First-principles data

HSE06//r2SCAN+rVV10 gives the removal of one surface atom as H2O(g) on initially bare (100)-oriented MgO after a surface uptake of 8.5 × 10¹⁴ HCl/cm² (surface area of 1.41 nm² per cell) (remark: not checked against measurements; a rebuilt layer, which a real surface needn't reach; an upper bound) a removal energy (at the easiest site found, with any ligands taken from the surface) of 2.53 eV.
PBEsol on HSE06 geometries predicts that the Zn–vacancy complex (Zn(Al)–V(O)) in sapphire (Al2O3) (charge 0, spin 1/2, about C1 symmetry, nucleus: Zn with 4 O at 1.96 to 2.17 Å, part of the defect and with the most spin) (remark: the isotropic part lacks core polarization) has an isotropic ⁶⁷Zn hyperfine coupling a of 223 MHz and an axial ⁶⁷Zn hyperfine coupling b (A∥ = a + 2b) of 11.3 MHz.
r2SCAN with half a core hole gives an O atom (neighbours Ga at 1.82 Å (which has 4 O), Ga at 1.90 Å (5 O), Ga at 1.92 Å (5 O)) in a-In-Ga-O (cation ratio In:Ga = 1:5) (pristine, quenched model 8, 1 eV broadening, energies calibrated against the measured ZnO peak) (remark: not checked against measurements; a learned potential made the glass) a peak cross-section of the O K-edge absorption (1st of 2 peaks) of 0.74 Mb and a peak cross-section of the O K-edge absorption (2nd of 2 peaks) of 1.42 Mb.
HSE06 on r2SCAN+rVV10 geometries gives wurtzite-structure GaN containing 16.7 at.% calcium and 8.33 at.% niobium relative to total cations (zero stress, single Ga36Ca8Nb4N48 SQS, homogeneous polarization switching via the nonpolar h-BN-like phase) (remark: not checked against measurements) a switching barrier of 333.6 meV per formula unit.